Computed values

At the r2SCAN+rVV10 level, Sc2O in Pn-3m, No. 224 shows a highest Sc-45 NQR transition frequency of 12.10 MHz.